Task: estimate the PBEsol on r2SCAN+rVV10 geometries result for (111)-oriented polar orthorhombic HfO2 (space group Pca2_1) between short-circuited (0001)-oriented ruthenium electrodes (6 cation planes thick, hcp Ru strained to fit the film, abrupt single-domain model, polarization counted from cubic fluorite, with 1/2 N added for each outermost cation at its top interface, polarized away from the top interface) (remark: not checked against measurements).
Answer: Ez in the film (+z along the out-of-plane polarization) -1.0 MV/cm

Task: estimate the PBEsol on r2SCAN+rVV10 geometries result for a capacitor at V = 0 (film: wurtzite Zn0.67Mg0.33O (0001), both electrodes: HfN (111) with N termination) (8 cation planes in the film, cation-ordered with zigzag chains of the minority species, lattice mismatch taken up by straining the rock-salt HfN, sharp-interface monodomain model) (remark: not checked against measurements; an electrode reconstructed; a band edge is near the Fermi level in r2SCAN+rVV10, so carriers may spill into the film).
Answer: Ez in the film (+z along the out-of-plane polarization) -3.3 MV/cm

Task: estimate the r2SCAN+rVV10 result for a shorted capacitor of polar (Pca21) ZrO2 (001) between Ti-ended TiN(111) electrodes (10 cation planes thick, rock-salt TiN strained to fit the film, abrupt single-domain model, polarization counted from cubic fluorite) (remark: not checked against measurements; a band edge is near the Fermi level in r2SCAN+rVV10, so carriers may spill into the film).
Answer: Ez in the film (+z along the out-of-plane polarization) -3.1 MV/cm

Q: What does PBEsol on r2SCAN+rVV10 geometries give for a polar orthorhombic Hf0.5Zr0.5O2(111) thin film (space group Pca2_1) with iridium (111) top and bottom electrodes shorted together (6 cation planes thick, ordered alloy, fcc Ir strained to fit the film, abrupt single-domain model, polarization counted from cubic fluorite, with 1/2 N added for each outermost cation at its top interface, polarized toward the top interface) (remark: not checked against measurements)?
A: The Ez in the film (+z along the out-of-plane polarization) is 0.9 MV/cm.

Task: estimate the r2SCAN+rVV10 result for a short-circuited Al(001)/PbZr0.5Ti0.5O3(001)/Al(001) capacitor with a tetragonal P4mm film (16 cation planes thick, ending in (Zr,Ti)O2 below and PbO above, ordered alloy, fcc Al strained to fit the film, abrupt single-domain model, polarized away from the top interface) (remark: not checked against measurements).
Answer: Ez in the film (+z along the out-of-plane polarization) -1.8 MV/cm

Task: estimate the LDA on r2SCAN+rVV10 geometries result for wurtzite Al0.75Y0.25N(0001) sandwiched between short-circuited B-terminated ZrB2(0001) electrodes (t = 8 cation layers, ordered zigzag chains of minority cations, ZrB2 (AlB2 type) strained to film, monodomain, abrupt interfaces) (remark: not checked against measurements; the electrode is strained by up to 5.6%).
Answer: Ez in the film (+z along the out-of-plane polarization) 5.2 MV/cm

Q: What does r2SCAN+rVV10 give for a short-circuited capacitor of monoclinic P21/c Hf0.5Zr0.5O2 (001) between O-terminated IrO2(100) electrodes (8 cation planes thick, ordered alloy, clamped to the polar phase's lattice, twofold axis a along the polar phase's long axis, rutile IrO2 strained to fit the film, abrupt single-domain model) (remark: not checked against measurements)?
A: The OOP electric field magnitude in the film is 1.4 MV/cm.

Task: estimate the r2SCAN+rVV10 result for a capacitor at V = 0 (film: wurtzite Ga0.67Sc0.33N (0001), both electrodes: RhAl (001) with Al termination) (t = 8 cation layers, ordered zigzag chains of minority cations, RhAl (CsCl type) strained to film, monodomain, abrupt interfaces) (remark: not checked against measurements).
Answer: Ez in the film (+z along the out-of-plane polarization) 6.9 MV/cm